Computed values

Crystal & System & Method & Remark & Molecular adsorption energy (negative if bound) [eV] \\
\hline
amorphous SiO$_2$ surface bearing 4.1 OH groups per nm² & Hf(NO3)4 adsorbed on a full inhibitor layer of bis(dimethylamino)dimethylsilane (bound by SiMe2(NMe2)2 + H* → SiC4H12N* + C2H7N; 2.1 per nm²), less one molecule per cell,, 1.45 nm² periodic slab model & rev-vdW-DF2//r²SCAN+rVV10 & not checked against measurements; one patch of a glass that a learned potential made; the reference layer relaxed to a lower form; the slab has a lower form & -0.65 \\